First-principles data

1. Rb5GeP3 (#62), (0 0 1) face, Rb-terminated, with P beneath: r2SCAN+rVV10 outward displacement of the outermost Rb atoms relative to the slab centre 0.34 Å